Computed values

r²SCAN+U and HSE06 predicts that monoclinic Zn₂NiAsO₆ (C2/c) has a strongest infrared line of 405 cm-1, a strongest infrared line's intensity of 1289 km/mol, a total infrared intensity of 6111 km/mol and a highest polar longitudinal frequency of 788 cm-1. r²SCAN+rVV10 and r²SCAN predicts that Bi4SeS5 (C2/m) has a strongest infrared line of 58 cm-1, a strongest infrared line's intensity of 2757 km/mol, a total infrared intensity of 11609 km/mol and a highest polar longitudinal frequency of 287 cm-1. r2SCAN predicts that orthorhombic CaTi₂O₅ (Pmmn) has a strongest infrared line of 555 cm-1, a strongest infrared line's intensity of 2141 km/mol, a total infrared intensity of 8262 km/mol and a highest polar longitudinal frequency of 969 cm-1. r²SCAN+rVV10 and r²SCAN predicts that orthorhombic Sr₂ScGaSe₅ (Cmc2₁) has a strongest infrared line of 178 cm-1, a strongest infrared line's intensity of 767 km/mol, a total infrared intensity of 2540 km/mol and a highest polar longitudinal frequency of 301 cm-1. r²SCAN+rVV10 and r²SCAN predicts that Mo2Se3S (P-6m2) has a strongest infrared line of 290 cm-1, a strongest infrared line's intensity of 127 km/mol, a total infrared intensity of 169 km/mol and a highest polar longitudinal frequency of 455 cm-1. r2SCAN predicts that hexagonal Pb₃Cd₃(BO₃)₄ (P6₃/m) has a strongest infrared line of 1199 cm-1, a strongest infrared line's intensity of 4621 km/mol, a total infrared intensity of 18673 km/mol and a highest polar longitudinal frequency of 1355 cm-1. r2SCAN predicts that trigonal BaAlGeH (P3m1) has a strongest infrared line of 852 cm-1, a strongest infrared line's intensity of 3859 km/mol, a total infrared intensity of 7377 km/mol and a highest polar longitudinal frequency of 1380 cm-1. r²SCAN+rVV10 and r²SCAN predicts that tetragonal AgIn₃P₂Te₂ (P4̄m2) has a strongest infrared line of 294 cm-1, a strongest infrared line's intensity of 1264 km/mol, a total infrared intensity of 2106 km/mol and a highest polar longitudinal frequency of 316 cm-1. r2SCAN predicts that triclinic Ca₂WN₃ (P1̄) has a strongest infrared line of 802 cm-1, a strongest infrared line's intensity of 1777 km/mol, a total infrared intensity of 4908 km/mol and a highest polar longitudinal frequency of 945 cm-1. r2SCAN gives NaCaP3O9 (P-1) a strongest infrared line of 886 cm-1, a strongest infrared line's intensity of 1542 km/mol, a total infrared intensity of 9138 km/mol and a highest polar longitudinal frequency of 1332 cm-1. r²SCAN+rVV10 and r²SCAN predicts that CdS (R3m) has a strongest infrared line of 236 cm-1, a strongest infrared line's intensity of 360 km/mol, a total infrared intensity of 549 km/mol and a highest polar longitudinal frequency of 300 cm-1. As measured, CdS (P63mc) has a zone-centre LO phonon of 305 cm⁻¹ (bulk value, Raman). r2SCAN predicts that Ba4Cu2O7 (P21/c) has a strongest infrared line of 486 cm-1, a strongest infrared line's intensity of 1932 km/mol, a total infrared intensity of 7349 km/mol and a highest polar longitudinal frequency of 611 cm-1.